DFT results

r2SCAN+rVV10 predicts that MoO2Cl2 adsorbed at the fluorinated (10-10) face of wurtzite ZnO, 11.9 F per square nanometre (molecular adsorption, coverage 0.75 nm⁻²) (remark: partly dissociated, with a bond stretched by over 18%; the surface is metastable, as it has a lower form; at best metastable, as a reacted form is lower in r2SCAN+rVV10; a bond of the surface opens) has an adsorption-induced deformation energy of the surface of 4.76 eV, an E(adsorbate in adsorbed geometry) − E(relaxed free adsorbate) of 2.97 eV, an adsorbate-surface interaction energy relative to the deformed fragments of -9.35 eV, a nonlocal dispersion component of E_ads of -0.65 eV, a zero-point energy change upon adsorption (ΔZPE) of 0.04 eV and a highest harmonic ν̃ of the adsorbate of 934 1/cm.
CCSD(T)//ωB97X-D3(BJ) gives the gas-phase dissociative ionization e⁻ + FeF(CO)2 → FeF(CO)⁺ + CO + 2 e⁻ (remark: not checked against measurements; a ground state's spin is unsure; spin-contaminated) a thermodynamic energy threshold E_thr at 0 K of 8.60 eV.
DFT (PBEsol) predicts that an unsupported (110) film with a thickness of 0.2 nm, made of CoAl in Pm-3m, no. 221 (1-atomic-layer slab, [1-10] transport direction, 300 K) (remark: not checked against measurements) has a ballistic conductance per unit width for a Fermi level shift of -0.2 eV of 4.60 G₀/nm, a ballistic conductance per unit width for a Fermi level shift of -0.1 eV of 4.71 G₀/nm, a ballistic conductance per unit width for a Fermi level shift of +0.1 eV of 4.26 G₀/nm and a ballistic conductance per unit width for a Fermi level shift of +0.2 eV of 4.26 G₀/nm.
DD-PBE0 on HSE06 geometries gives the B(Si)–C(i) center in diamond cubic Si in Fd-3m, no. 227 (charge 0, spin 1/2, about C2v symmetry, nucleus: B with 1 C at 1.47 Å and 2 Si at 2.04 Å, part of the defect, 1.47 Å from the atom with the most spin) an isotropic ¹¹B hyperfine coupling constant of -23.6 MHz, a ¹¹B anisotropic hyperfine constant b (A∥ = a + 2b) of -1.78 MHz, an e²qQ/h for ¹¹B of 4.69 MHz and an atomic spin population (Voronoi partitioning) of 0.010 electrons.
r2SCAN on r2SCAN+rVV10 geometries gives a C atom (bonded to H and 2 O) of intact adsorbed HCOOH on bare amorphous InGaZnO4 (coverage 0.86 per nm²) (remark: one small patch, and a learned potential made the glass; at best metastable, as a reacted form is lower; less sure, as electrons probably drifted into a level that the hole pulls down) a QTAIM charge of C in the presence of the core hole, including the hole's charge of 0.47 e and an adsorbate Bader electron gain in the core-hole state (overstates charge transfer) of 0.45.
HSE06 on r2SCAN geometries predicts that an O atom (bonded to 1 In, 1 Ga and 1 Zn; 3.29 Å from the defect) at an O vacancy holding one H (charge +1; as H on metal; the missing O was bonded to 1 In and 2 Ga; nearest metals Ga at 1.9 Å, Ga at 1.9 Å, In at 2.7 Å, Zn at 3.4 Å and In at 3.5 Å) in amorphous mixed oxide of indium, gallium and zinc in the atomic proportions 1:3:2 (remark: such values missed their lab check; a learned potential made the glass) has a nuclear quadrupole coupling constant C_Q of ¹⁷O of -3.10 MHz.
r2SCAN-D4//ωB97X-D3(BJ) predicts that dissociative ionization of gas-phase MoF3Cl2 by electron impact to give MoF3Cl⁺ + Cl + 2e⁻ (remark: not checked against measurements) has a thermodynamic energy threshold E_thr at 0 K of 11.81 eV.
LAK on r2SCAN geometries gives an In atom (bonded to 5 O; 2.87 Å from the defect) at an O vacancy holding one H (charge +1; as H on metal; the missing O was bonded to 3 In and 1 Ga; nearest metals Ga at 2.0 Å, In at 2.3 Å, In at 2.4 Å, In at 2.5 Å and In at 2.9 Å) in amorphous mixed oxide of indium, gallium and zinc in the atomic proportions 3:1:1 (remark: such values missed their lab check, which had only other elements; a learned potential made the glass) a ¹¹⁵In NMR quadrupolar coupling parameter C_Q of 185 MHz.
r2SCAN meta-GGA predicts that a Zn atom (with a share of the trapped electrons; neighbours O at 1.96 and 2.01 Å; nearest metal Zn at 2.45 Å; 1.54 Å from the defect) at an O vacancy holding one H (charge -1; as H on metal; the missing O was bonded to 1 Ga and 3 Zn; nearest metals Zn at 1.5 Å, Zn at 1.6 Å, Zn at 1.8 Å, Zn at 2.0 Å and Zn at 3.3 Å) in a-GaZnO (Ga:Zn = 1:2) (remark: a learned potential made the glass; metals trap two of the electrons, and in HSE06 such forms are almost never as stable as charge +1) has an excess s-electron population in the atomic sphere over that of the same atom in the absence of the defect of 0.11.
harmonic transition-state theory on rev-vdW-DF2 predicts that the reaction SiCl* + H* → HCl* + Si* on Si-terminated PtSi(011) (axes b < a < c) (remark: this method missed its lab check on barriers) has a log10 of the forward rate constant in s⁻¹ at 200 °C, per site at unit coverages of -5.3, a log10 of the forward rate constant in s⁻¹ at 300 °C, per site at unit coverages of -2.1, a log10 of the forward rate constant in s⁻¹ at 400 °C, per site at unit coverages of 0.2 and a lg(k_rev/s⁻¹) at 300 °C, site-normalised, unit coverages of 11.0.
r2SCAN meta-GGA predicts that SrCu2Ga in R-3m, no. 166 (remark: not checked against measurements) has a Sr-s fraction of the projected DOS at the Fermi energy of 7 %, a PDOS_Sr-p(E_F)/ΣPDOS(E_F) of 2 %, a percentage Sr d character of the projected density of states at the Fermi level of 8 %, a Cu-s fraction of the projected DOS at the Fermi energy of 6 %, a PDOS_Cu-p(E_F)/ΣPDOS(E_F) of 6 % and a percentage Cu d character of the projected density of states at the Fermi level of 17 %.
CCSD(T)//ωB97X-D3(BJ) predicts that the reaction PH(NH2)(g) + e⁻ → P(NH2)⁻(g) + H(g) (remark: not checked against measurements; a structure keeps a stray imaginary mode) has a thermodynamic energy threshold E_thr at 0 K of 2.64 eV.
r2SCAN meta-GGA predicts that one impact of a neutral 5 eV Cl atom on rearranged form of amorphous SiO2 with F (incident along the normal, aimed at a point 0.1 Å from the highest Si atom, on a line that passes 0.89 Å from F 0.8 Å above the top and 0.10 Å from Si 0.4 Å below the top, slab at 0 K, at the moment of the greatest force on the projectile) (remark: not checked against measurements; one trajectory, not a mean; a learned potential made the glass) has an E_pot − E_pot(slab at rest, projectile at ∞) of 1.61 eV.
ωB97X-D3(BJ) predicts that gaseous PbO2⁺ (doublet, rearranged, cation of: lead dioxide) has a harmonic wavenumber of normal mode 1 of 3 in order of increasing frequency of 401 1/cm, a harmonic wavenumber of normal mode 2 of 3 in order of increasing frequency of 427 1/cm and a harmonic wavenumber of normal mode 3 of 3 in order of increasing frequency of 1230 1/cm.
CCSD(T)//ωB97X-D3(BJ) predicts that the gas-phase dissociative ionization e⁻ + nPrCOOH → CH2C(O)OH⁺ (rearranged) + C2H5 + 2 e⁻ (parent molecule: butyric acid) has a thermodynamic energy threshold E_thr at 0 K of 11.78 eV.
RPBE//rev-vdW-DF2 predicts that the reaction Ni(tmeda)Cl2(g) + 2 SiH2Cl2(g) → NiSi(s) + tmeda(g) + SiCl2(g) + 4 HCl(g) (tmeda: tetramethylethylenediamine) (remark: this method missed its lab check, putting depositions too far uphill) has an electronic energy of reaction of 2.15 eV, a reaction free energy at 200 °C with each gas at 1 bar of -0.16 eV, a reaction free energy at 300 °C with each gas at 1 bar of -0.60 eV and a reaction free energy at 400 °C with each gas at 1 bar of -1.03 eV.